Crystal; Symmetry; Method; Result; experimental value
Al12 W1; #204; r2SCAN, with independent particles; "k_film(248 nm) 3.22; film n at 248 nm 1.05"; -
B1 Ho1 Pt4; #191; DFT-r2SCAN; "intraband plasma energy at the r2SCAN level 4.36 eV; line resistivity at 8 nm linewidth and 300 K (square cross-section, r2SCAN) 23.8 μΩ·cm; ρ_ph(77 K) from Ziman's formula with r2SCAN 6.63 μΩ·cm; τ_Drude (300 K, r2SCAN) 8.4 fs; r2SCAN phonon-limited TCR at 300 K 0.350 % per K; resistivity ratio of the least conductive to the most conductive direction at the r2SCAN level 2.83"; -
Ba1 Ge1 O6 Te1; #188; r2SCAN+rVV10; "rigidity modulus 49 GPa; Young's modulus 127 GPa"; -
Ca2 Fe1 Nb1 O6; #14; r2SCAN, with HSE06's ε∞; static k value 54.4; Ca(Fe0.5Nb0.5)O3 (alloy): static permittivity = 36.8 (ceramic, at 8.2 GHz)